First-principles data

Formula	Symmetry	Functional	Unscreened plasma frequency [eV]	vF,rms [×10⁵ m/s]	ρ0λ product [×10⁻¹⁶ Ω m²]	ωp,min [eV]	Largest principal plasma frequency [eV]	Product of resistivity and electron mean free path along the most favourable axis [×10⁻¹⁶ Ω m²]
potassium protactinium iodide K₂PaI₈	C2/m	r2SCAN+rVV10	1.94	5.30	143	0.01	3.36	47.6
Sc-Zr-Ru compound ScZrRu	Ima2	r2SCAN	3.54	3.12	13.6	3.29	3.76	12.4
rubidium uranium titanium selenide Rb₂U₂TiSe₆	C2/m	r2SCAN+rVV10	1.00	2.32	122	0.09	1.29	74.9
yttrium cobalt silicide Y₂Co₂Si	C2/c	r2SCAN	1.98	2.46	34.1	1.55	2.37	26.2